Computed values

## α-Ga<sub>2</sub>O<sub>3</sub> (0001)–YIr<sub>2</sub> interface
r2SCAN with HSE06 band edges results
remark: this method failed its lab check
electron barrier: 0.59 eV
hole barrier: 4.04 eV

## Sb (0001) deposited on CuBS<sub>2</sub> (103)
r2SCAN+rVV10 with HSE06 band edges results
remark: this method failed a lab check: a barrier's change between two metals on one substrate
electron barrier: 1.36 eV
hole barrier: 1.38 eV

## Pb (111) bonded to fluorite-type PbF<sub>2</sub> (111)
r2SCAN+rVV10 with HSE06 band edges results
electron barrier: 1.90 eV

## Ni<sub>3</sub>P (110) deposited on rhombohedral GeTe (11-20)
r2SCAN+rVV10 with HSE06 band edges results
remark: this method failed a lab check: a barrier's change between two metals on one substrate
electron barrier: 0.80 eV